Calculated properties

At the LAK on r²SCAN geometries level, an H atom (neighbours Ga at 1.53 Å (which has 3 O); nearest O at 2.36 and 2.53 Å) at an O vacancy holding one H (charge -1; as H on metal; the missing O was bonded to 2 In and 1 Ga; nearest metals In at 1.6 Å, In at 2.0 Å, In at 2.9 Å, In at 3.5 Å and Ga at 3.5 Å) in low-density a-InGaZnO4 model with ρ = 5.24 g·cm⁻³ (remark: such values missed their lab check, which had only other elements; a learned potential made the glass; metals trap two of the electrons, and in HSE06 such forms are almost never as stable as charge +1) shows a quadrupole coupling C_Q of ²H of 0.090 MHz and a field-gradient asymmetry η of 0.10. At the RPBE//rev-vdW-DF2 level, the reaction RuCp2(g) + 25/2 O2(g) → Ru(s) + 10 CO2(g) + 5 H2O(g) (remark: this method missed its lab check, putting depositions too far uphill) shows an electronic reaction energy of -51.83 eV, a reaction free energy with each gas at 1 bar (200 °C) of -52.28 eV, a reaction free energy with each gas at 1 bar (300 °C) of -52.45 eV and a reaction free energy with each gas at 1 bar (400 °C) of -52.64 eV. According to ωB97M-V//r²SCAN+rVV10 with a CCSD(T) cluster correction, the etch step (*CH2)(*O)2SiF + H2O(g) → (*O)2SiF(OH) + *CH3 (H2O breaking the Si-C back bond; CH2 in place of one of the site's O neighbours) on α-cristobalite SiO2(101) with 4.9 Q3 silanols per nm² (surface unit cell of 1.63 nm²) (remark: not checked against measurements) has an adsorption energy before reaction (negative if bound) of -0.53 eV and a reaction energy (from the separated reactants to the product) of -0.08 eV. At the optB88-vdW//rev-vdW-DF2 level, the surface reaction between Zn(C2H5)* and MoF6* giving Zn(C2H5)F* and MoF5* on molybdenum (110) (remark: this method puts whole depositions too far uphill; an adsorbed state has a lower form, perhaps behind a barrier) shows a reaction energy (each species adsorbed separately) of -1.33 eV. According to r²SCAN+rVV10, MnCp2 adsorbed on hydroxylated α-Al2O3(0001), with 15.3 bridging OH per nm² (coverage 0.73 per nm², intact) has a deformation energy of the surface of 0.02 eV, a deformation energy of the adsorbate of 0.01 eV, an interaction energy of the deformed adsorbate and surface of -0.77 eV and a nonlocal dispersion term of the adsorption energy of -0.43 eV. According to a collision-limit estimate on PBE0-D3(BJ), the gas-phase reaction Si(OMe)3(dmae) → Si(OMe)3 + dmae (dmae: 2-dimethylaminoethoxo) (remark: not checked against measurements) has a log10 of an upper bound on the high-pressure rate constant in s⁻¹ (200 °C) of -32.1, a log10 of an upper bound on the high-pressure rate constant in s⁻¹ (300 °C) of -22.8 and a log10 of an upper bound on the high-pressure rate constant in s⁻¹ (400 °C) of -16.3. At the DFT (r2SCAN) level, the intrinsic stacking fault on (111) in Si (space group Fd-3m) (p-type, carrier concentration 10×10²⁰ cm⁻³) shows an expansion normal to the fault of 0.04 Å. According to DFT (PBEsol), Al1 N1 (space group P63mc) (wurtzite, uniaxial compression along [2-1-10], all other stress components relaxed) has a true compressive stress (at 12% compressive strain) of 53.3 GPa and a true compressive stress (at 14% compressive strain) of 66.4 GPa. At the PBE0-D3(BJ)//ωB97X-D3(BJ) level, the product complex of the gas-phase protolysis CoCp(CO)2 + CH3OH → Co(CH3O)(CO)2 + CpH (multiplicity = 1) (remark: not checked against measurements) shows an enthalpy at 298 K relative to the separated reactants of 115.4 kJ/mol. At the r²SCAN+rVV10 level, tetragonal (P42/nmc) HfO2 (clamped to the polar phase's (101) plane at -1% biaxial strain, in its own lowest orientation) (remark: not checked against measurements) shows a shortest edge of the pseudocubic cell of 4.968 Å, a middle edge of the pseudocubic cell of 5.063 Å and a longest edge of the pseudocubic cell of 5.186 Å. According to harmonic transition-state theory on rev-vdW-DF2, the reaction Ir(CO)4* → Ir(CO)3* + CO* on Ir(111) (remark: this method missed its lab check on barriers; a ligand is bound by another atom than usual) has a log10 of the forward rate constant in s⁻¹ (200 °C) of 12.2, a log10 of the forward rate constant in s⁻¹ (300 °C) of 12.4 and a log10 of the forward rate constant in s⁻¹ (400 °C) of 12.5. According to HSE06 on r²SCAN geometries, an O atom (bonded to 4 In; to 3 In without the defect; 3.53 Å from the defect) at interstitial H (charge -1; as a hydroxyl; nearest metals In at 2.8 Å, In at 2.8 Å, In at 2.9 Å, In at 3.0 Å and In at 3.1 Å) in amorphous InGaZnO_x (In/Ga/Zn molar ratio 2/1/1) (remark: such values missed their lab check; a learned potential made the glass; it may ionize in a larger cell; metals trap two of the electrons, and in HSE06 such forms are almost never as stable as charge +1; includes a lasting rearrangement of the glass) has a quadrupole coupling C_Q of ¹⁷O of 2.56 MHz. According to RPBE on rev-vdW-DF2 geometries, one Mg atom on free-standing monolayer 1H-TaS2 with one S vacancy in the upper face (remark: the same calculation in r2SCAN+rVV10 missed its lab check) has a binding energy (at its deepest site, against the free atom, positive if bound) of 1.66 eV, an energy relative to the free atom (at the transition state for passing through) of 0.95 eV, an energy relative to an adatom on the pristine sheet (at its deepest site) of 0.39 eV and an energy relative to an adatom on the pristine sheet (at the transition state for passing through) of 3.00 eV. According to B2GP-PLYP-D3(BJ)//ωB97X-D3(BJ), the gas-phase dissociative ionization e⁻ + WCp(CO)2 → WCp(CO) + CO⁺ + 2 e⁻ (remark: not checked against measurements; a ground state's spin is unsure) has a thermochemical threshold energy at 0 K of 16.75 eV.